Calculated properties

Compound & Space group & Case & Functional & Remark & Result \\
\hline
unsupported 2-cation-layer (001) slab cleaved from ferroelectric o-Hf$_{0.5}$Zr$_{0.5}$O$_2$ (Pca21) & - & polar axis c, Hf and Zr in alternate planes, with 1 × (OH⁻ added on the positive face and H⁺ added on the negative face) per 26 Å² cell & PBEsol on r2SCAN+rVV10 geometries & not checked against measurements & parent-crystal ΔE vs. bulk monoclinic (P21/c) 55.8 meV per cation \\
niobium trialuminide (Al$_3$Nb) & I4/mmm & chemical (antisite) disorder, D022 structure, long-range order parameter 0.89, where 1 is ordered and 0 random & PBEsol & - & typical d$_{NN}$(Nb–Nb) 3.80 Å; typical shortest Nb–Al distance for each Nb atom 2.71 Å; typical d$_{NN}$(Al–Al) 2.71 Å \\
gas-phase dissociative ionization e⁻ + Mg(iPr)Cl → Mg(iPr) + Cl⁺ + 2 e⁻ & - & - & PBE0-D3(BJ)//ωB97X-D3(BJ) & not checked against measurements & thermochemical threshold at 0 K 17.65 eV \\
Si(100)-(2×1):H with one H per dimer atom & - & reaction Si-H* + MoO2Cl2 → Si-Cl* + MoHO2Cl, 1.18 nm² cell & optB88-vdW//r2SCAN+rVV10 & not checked against measurements & energy change of reaction from isolated reactants to adsorbed products -0.03 eV; reaction energy from the separated reactants to the separated products 0.49 eV; energy of desorption of the volatile product 0.52 eV \\
RuO(EtCp) adsorbed on Ru(10-15) & - & - & RPBE//rev-vdW-DF2 & the same calculation in rev-vdW-DF2 missed its lab check & energy of formation from Ru(s), CH$_4$(g), H$_2$O(g) and H$_2$(g) 7.40 eV \\
gas-phase reaction Zn(N(CH3)2)(C2H5) → ZnH(N(CH3)2) + C2H4 & - & - & PBE0-D3(BJ) & - & magnitude of the imaginary frequency at the transition state 794 cm-1; r(C···H) of the scissile bond in the transition structure 1.665 Å; r(Zn···C) of the scissile bond in the transition structure 2.07 Å; Zn-H bond length in the transition state (forming bond) 1.654 Å \\
amorphous multicomponent oxide with In, Ga and Zn cations in a mole ratio of 1:1:2 & - & O atom (neighbours Ga at 1.84 Å (which has 4 O), Zn at 2.01 Å (3 O), Zn at 2.10 Å (4 O), In at 2.21 Å (6 O); 3.74 Å from the defect) at an O vacancy (charge +2; the missing O was bonded to 3 In and 1 Zn; nearest metals In at 2.1 Å, In at 2.2 Å, Zn at 2.4 Å, In at 2.8 Å and Zn at 3.5 Å) & LAK with a full core hole on r2SCAN geometries & such values missed their lab check; a learned potential made the glass; includes a lasting rearrangement of the glass & O K-edge absorption onset shift relative to the same atom without the defect -0.24 eV; defect-induced shift of the same atom's O K-edge absorption centroid 0.23 eV \\
low-density amorphous structure of InGaZnO$_4$ at 5.24 grams per cubic centimetre & - & In atom (neighbours O at 2.09, 2.11, 2.12, 2.17 and 2.22 Å; nearest metal In at 3.11 Å; 2.29 Å from the defect) at an O vacancy (charge +1; the missing O was bonded to 2 In and 1 Ga; nearest metals Ga at 1.8 Å, In at 2.3 Å, In at 2.4 Å, Ga at 3.2 Å and In at 3.4 Å) & HSE06 on r2SCAN geometries & a learned potential made the glass; this form is never the stable one in HSE06 & l = 0 component of the spin population in the atom's PAW augmentation sphere 0.004 electrons; l = 1 projected spin population in the atom's PAW augmentation sphere 0.003 electrons; on-site d spin population (PAW sphere) 0.003 electrons \\
Al(C2H5)2Cp adsorbed on Al/Rh-terminated RhAl(110) & - & - & detailed balance with unit sticking on rev-vdW-DF2 & this method missed its lab check on binding energies & desorption rate constant at 200 °C, log10(k/s⁻¹) -6.5; desorption rate constant at 300 °C, log10(k/s⁻¹) -1.8; desorption rate constant at 400 °C, log10(k/s⁻¹) 1.5 \\
4H-carborundum & - & pair made of a Si monovacancy and a H interstitial defect, 4H polytype, charge -3, Cs symmetry, local vibrational mode: the 3rd highest of 3 found about its light atoms, a bend or wag of H across its bond to C & r²SCAN & further local modes may be missing & harmonic vibrational wavenumber 1025 cm-1; harmonic vibrational frequency with carbon-13 substituted for carbon-12 at a neighbouring site 1.10 Å from the defect's hydrogen atom 1017 cm-1 \\
antiparallel bilayer of CdBr2 on InSe sliding from AbbA BaC to AbbA CbA stacking & - & sites lettered from the bottom, anions in capitals, strained to a common lattice & rev-vdW-DF2 & not checked against measurements & lattice parameter 4.014 Å; change in electrostatic potential difference across the slab (vacuum above minus vacuum below) 14.5 mV; out-of-plane 2D switchable polarisation (magnitude of ΔP$_z$/2) 0.064 pC/m \\
initially bare Si0.5Ge0.5(100), with buckled dimers (p(2×2)), after adsorbing 13.1 Br per nm² & - & 1.23 nm² cell & RPBE//r2SCAN+rVV10 & a rebuilt layer, which a real surface needn't reach; one random arrangement of the alloy; r2SCAN+rVV10 missed its lab check on level shifts & change in the vacuum level from the unmodified surface, with potentials aligned deep in the slab 0.78 eV \\
bare TiN(100) surface versus an amorphous SiO$_2$ surface with 4.1 OH per nm² & - & initial uptake of MoOF4 after the inhibitor acetylacetone (enol) (100 Pa; a full layer wherever it stays), precursor at 10 Pa & transition-state theory on rev-vdW-DF2//r2SCAN+rVV10 (no better than guessing on published processes) & this method missed its lab check on sticking probabilities; first steps on ideal surfaces, not a film's selectivity; one patch of a glass that a learned potential made; the limits are for a further step that takes 1 s or no time; the slab has a lower form; this approach missed its lab check on selectivity; uptake on TiN(100) may be too low & lower-bound log₁₀ uptake-rate ratio, TiN(100)/SiO$_2$, at 250 °C -9.1; lower-bound log₁₀ uptake-rate ratio, TiN(100)/SiO$_2$, at 400 °C -9.7; lower-bound log₁₀ uptake-rate ratio, TiN(100)/SiO$_2$, at 550 °C -10.3; log10(r_TiN(100)/r_SiO$_2$) upper bound (250 °C) 0.7; log10(r_TiN(100)/r_SiO$_2$) upper bound (400 °C) -6.7; log10(r_TiN(100)/r_SiO$_2$) upper bound (550 °C) -5.6 \\
Σ67 (972)[-111] symmetric tilt grain boundary in fcc Cu & - & - & r2SCAN + Landauer transport & this method missed its lab check & resistance-area product 0.130 fΩ m²; average reflection probability R 13.1 %; conductance per area from the Landauer formula 1.009 ×10¹⁵ S/m² \\
amorphous WO$_3$ slab model of tungsten native oxide with 4.1 OH/nm² relative to an amorphous SiO$_2$ slab with 4.1 OH/nm² & - & initial uptake of tetraisopropoxohafnium with no inhibitor, precursor at 10 Pa & transition-state theory on optB88-vdW//r2SCAN+rVV10 (no better than guessing on published processes) & r2SCAN+rVV10 missed its lab check on sticking probabilities; first steps on ideal surfaces, not a film's selectivity; one patch of a glass that a learned potential made; the slab has a lower form; this approach missed its lab check on selectivity; uptake on oxidised W may be too high & log₁₀(r(oxidised W)/r(SiO$_2$)), T = 150 °C 0.0; log₁₀(r(oxidised W)/r(SiO$_2$)), T = 250 °C 0.0; log₁₀(r(oxidised W)/r(SiO$_2$)), T = 350 °C 0.0 \\
O-doped wurtzite AlN with O on 6.25% of anion sites and charge-compensating vacancies on 2.08% of cation sites & - & (0001) film at -3% biaxial strain, Al47N45O3 cell, single domain & LDA & not checked against measurements & piezoelectric coefficient e$_{33}$ 1.11 C/m²; piezoelectric coefficient e$_{31}$ -0.85 C/m²; piezoelectric coefficient e$_{15}$ -0.58 C/m²; effective e$_{31}$ of a clamped film -1.13 C/m² \\